WRuO4 [P-421m, #113] by r2SCAN meta-GGA (remark: doubtful: it includes the strain energy of another functional's geometry) -> formation energy -1.77 eV per atom
ScBiGa2O6 [R3, #146] by DFT (PBEsol) -> formation energy -2.15 eV per atom
MgCd4ZnSe6 [Pm, #6] by BLYP (remark: doubtful: it includes the strain energy of another functional's geometry) -> formation energy -0.79 eV per atom
Si4Ge2CSn [Cm, #8] by MACE-MPA-0 (machine-learned potential) -> formation energy 0.26 eV per atom
WGeSi [I4mm, #107] by rev-vdW-DF2 -> formation energy -0.01 eV per atom
NbSnS4 [C2/m] by DFT (PBE) (remark: doubtful: it includes the strain energy of another functional's geometry) -> formation energy -0.57 eV per atom
LiSbTe2 [P-3m1, #164] by PET-OMAD-S (machine-learned potential) -> formation energy -0.43 eV per atom
ordered Na0.25Li0.75H [Pm-3m, #221] by DFT-LDA (remark: doubtful: it includes the strain energy of another functional's geometry) -> formation energy -0.43 eV per atom
PtPdSi2 [Pmc21, #26] by DFT (PBE) -> formation energy -0.60 eV per atom
ordered In0.5Ga0.5S [P63mc, #186], sheet, 1 layer by SevenNet-0+D3(BJ) (machine-learned potential) -> formation energy -0.58 eV per atom
AlB3Sb2As2 [Pm, #6] by DFT (PBEsol) -> formation energy 0.31 eV per atom
MnP-type PdSi by r2SCAN meta-GGA -> formation energy -0.51 eV per atom [experiment: formation enthalpy = -54 kJ/mol]
ordered MoTe1.5S0.5 [Cm, #8], sheet, 1 layer by rev-vdW-DF2 -> formation energy -0.35 eV per atom
SbTaSe4 [Cm], sheet, 1 layer by PBE+D3(BJ) -> formation energy -0.27 eV per atom
Ga2BP3 [Pm, #6] by DFT (PBE) -> formation energy -0.23 eV per atom
CrAlB3 [Cm] by PET-OMat-S (machine-learned potential) -> formation energy -0.10 eV per atom
Hf3Zr3C2N4 [Pm, #6] by revTPSS (remark: doubtful: it includes the strain energy of another functional's geometry) -> formation energy -1.65 eV per atom
CuBiOTe [P4/nmm, #129] by DFT (PBE) -> formation energy -0.56 eV per atom
TiNbC [P3m1, #156] by DFT (PBEsol) -> formation energy -0.61 eV per atom
beta-Ge3N4 [P63/m, #176] by DFT (PBE) (remark: doubtful: it includes the strain energy of another functional's geometry) -> formation energy -0.03 eV per atom [experiment: Ge3N4 (phase not stated): formation enthalpy = -15.1 kcal/mol, or -0.0935 eV/atom (298 K)]
HfSnS4 [Imma] by r2SCAN meta-GGA -> formation energy -1.10 eV per atom
scheelite-type LuVO4 [I41/a] by r2SCAN meta-GGA -> formation energy -3.26 eV per atom
ordered GaAs0.2Sb0.8 [R3m, #160] by PBE+rVV10L (remark: doubtful: it includes the strain energy of another functional's geometry) -> formation energy -0.14 eV per atom
Ag3In2BiO6 [C2/m, #12] by r2SCAN meta-GGA (remark: doubtful: it includes the strain energy of another functional's geometry) -> formation energy -1.09 eV per atom